Simulation summary

the reaction CCO* → C2* + O* on Rh(211) precovered with 3.7 CHC per nm², 1.07 nm² cell by optB88-vdW//rev-vdW-DF2 (remark: the same calculation in rev-vdW-DF2 missed its lab check on clean surfaces' barriers; the barrier may be too high, as the path starts above the reactants' lowest state; the layer rearranges into a higher form than its reference, and a lower one may exist) -> activation energy from the adsorbed reactant 2.64 eV, activation energy of the reverse reaction from the separately adsorbed products 1.42 eV, ΔE_a,app (covered − clean), with gas-phase reference states 1.15 eV
surface reaction Cu(C₂H₅)* → Cu(C₂H₄)* + H* over θ-CuAl₂(101) (Al/Cu termination) by RPBE//rev-vdW-DF2 -> activation energy from the adsorbed reactant 1.10 eV
the reaction Ru(CH2CHCHCH2)(PhEt)* → Ru(CH2CHCCH2)(PhEt)* + H* on Ru(10-15) precovered with 1.2 PhEt per nm², 1.69 nm² cell, PhEt: ethylbenzene by rev-vdW-DF2 (remark: this method missed its lab check on clean surfaces' barriers; an adsorbate's ring lies on the surface, and has nearly left its metal) -> activation energy from the adsorbed reactant 0.68 eV
reaction Co(acac)3* → Co(CH3C(O)CHC(CH2)O)(acac)2* + H* on Si-terminated CoSi2(111) precovered with 4.0 I per nm², 1.49 nm² cell, acac: acetylacetonate by optB88-vdW//rev-vdW-DF2 (remark: the same calculation in rev-vdW-DF2 missed its lab check on clean surfaces' barriers) -> activation energy from the adsorbed reactant 1.68 eV, transition-state level on the energy profile, with the gas-phase reactant as zero 0.35 eV
HCOOH(ads) → COOH(ads) + H(ads) on Mo(110) at a CO precoverage of 10.7 nm⁻², surface cell area 1.12 nm² by RPBE//rev-vdW-DF2 (remark: the barrier may be too high, as the path starts above the reactants' lowest state; the reactant is unbound in this method, so this means little) -> activation energy from the adsorbed reactant 1.15 eV
reaction Ni(CH2CHCH2)(Cp)* → Ni(CH2CHCH)(Cp)* + H* on Al/Ni-terminated NiAl(110) precovered with 2.1 CH3CH(CH2)CH3 per nm², surface cell area 0.94 nm² by optB88-vdW//rev-vdW-DF2 (remark: the same calculation in rev-vdW-DF2 missed its lab check on clean surfaces' barriers) -> activation energy from the adsorbed reactant 1.11 eV, transition-state level on the energy profile, with the gas-phase reactant as zero 0.22 eV, ΔE_a,app (covered − clean), with gas-phase reference states -0.15 eV
Ir(CH₂CHCH₂)₃(ads) → Ir(CH₂CHCH₂)₂(CH₂CCH₂)(ads) + H(ads) on Ir(111) at a CH₂CHCH₂ precoverage of 3.1 nm⁻², surface cell area 1.61 nm² by rev-vdW-DF2 (remark: this method missed its lab check on clean surfaces' barriers) -> activation energy from the adsorbed reactant 0.69 eV
step cyclo[C(CH₃)(SiCl)CHCHCHCH]* → (C5H4CH3)* + SiCl* on Si-terminated HfSi(210) (axes b < c < a) by RPBE//rev-vdW-DF2 (remark: a lower path, on which other bonds change too, may exist) -> activation energy from the adsorbed reactant 0.63 eV
CH₂C(CH₂)NH* → CH₂C(CH₂)N* + H* on Hf/N-terminated HfN(100) by RPBE//rev-vdW-DF2 -> activation energy from the adsorbed reactant 1.62 eV
H abstraction from adsorbed SiHN(C(CH₃)(NCH₃))(CH₃), giving SiN(C(CH₃)(NCH₃))(CH₃)* and H*, on Ni/Si-terminated NiSi(010) (axes b < a < c) by RPBE//rev-vdW-DF2 -> activation energy from the adsorbed reactant 0.48 eV
reaction Mo(N(CH3)2)3* → Mo(N(CH3)2)2* + N(CH3)2* on Mo/Si-terminated tetragonal MoSi2(110) by RPBE//rev-vdW-DF2 -> activation energy from the adsorbed reactant 0.98 eV
the reaction Al(C2H5)2(CH3O)* → Al(C2H5)2* + CH3O* on Al-terminated D023-ZrAl3(110) by optB88-vdW//rev-vdW-DF2 (remark: the same calculation in rev-vdW-DF2 missed its lab check; a reactant or product has no intact minimum) -> activation energy from the adsorbed reactant 0.54 eV, transition-state level on the energy profile, with the gas-phase reactant as zero -1.55 eV